Formula, System, Theory, Remark, Result
amorphous HfO2 with 6.7 OH per nm², "C atom (in C9H17N2Zr; bonded to 3 H and N; C-N 1.46 Å; one of 3 alike) of the adsorbed product of the step O-H* + ZrCp(NMe2)3 → O-Zr(C5H5)(NMe2)2* + HNMe2, coverage 0.84 per nm²", r2SCAN ΔSCF on r2SCAN+rVV10 geometries, "its lab check passed, but had no case like this; one small patch, and a learned potential made the glass; the product may have lower forms", binding energy E_b of the carbon 1s level with respect to the vacuum level of the surface without adsorbates (calibrated to one measured line) 289.67 eV
amorphous SiO2 with 1.4 free OH per nm², "reaction Si(HCOO)2* + HCOOH(g) → Si(HCOO)3* + H* (on O) at a top Si atom (originally bonded to 4 O), 1.45 nm² cell", ωB97M-V//r2SCAN+rVV10, "not checked against measurements; a state is an ion pair, not a neutral adsorbed molecule; a state may be metastable; another Si also takes a fifth neighbour, which the equation doesn't show; one patch of a glass that a learned potential made; the site is in a strained three-membered ring; the surface is metastable, as it has a lower form", ΔE_rxn for the ligand-uptake step -0.52 eV